1. Ca1 N2 Ti1 in #122: DFT-PBEsol formation energy -1.43 eV/atom
2. sulvanite-type Cu3NbTe4: DFT (LDA) formation energy -0.26 eV/atom